According to r2SCAN molecular dynamics, a knocked-on oxygen atom in IGZO (InGaZnO4) (layered, Ga/Zn-ordered structure, axes b < a < c, bonded to 3 In and 1 Zn, 182-atom cell at 0 K, kicked along [0.04 1 0.49], 31° from pointing at a bonded neighbour, on a line that passes 1.1 Å from the O atom 2.6 Å ahead) (remark: this method missed its lab check in oxides; may be off, as a trajectory didn't conserve energy well; from the kinematics of one head-on collision with a free atom) has a kinematic threshold energy Eth of incident H ions for any lasting lattice damage of 88.3 eV, a kinematic threshold energy Eth of incident He ions for any lasting lattice damage of 30.8 eV, a kinematic threshold energy Eth of incident B ions for any lasting lattice damage of 20.5 eV, a kinematic threshold energy Eth of incident F ions for any lasting lattice damage of 19.8 eV, a kinematic threshold energy Eth of incident Ar ions for any lasting lattice damage of 24.1 eV and a kinematic threshold energy Eth of incident As ions for any lasting lattice damage of 34.0 eV.
At the r2SCAN molecular dynamics level, a recoiling O atom in HfO2 (monoclinic baddeleyite structure, axes a < b < c, β = 99°, bonded to 3 Hf, 192-atom cell at 0 K, kicked along [0.56 1 0.7], 55° from pointing at a bonded neighbour, on a line that passes 0.8 Å from the O atom 2.7 Å ahead) (remark: this method missed its lab check in oxides; from the kinematics of one head-on collision with a free atom) shows a kinematic threshold energy Eth of incident H ions for any lasting lattice damage of 153 eV, a kinematic threshold energy Eth of incident He ions for any lasting lattice damage of 53.4 eV, a kinematic threshold energy Eth of incident B ions for any lasting lattice damage of 35.5 eV, a kinematic threshold energy Eth of incident F ions for any lasting lattice damage of 34.5 eV, a kinematic threshold energy Eth of incident Ar ions for any lasting lattice damage of 41.9 eV and a kinematic threshold energy Eth of incident As ions for any lasting lattice damage of 59.0 eV.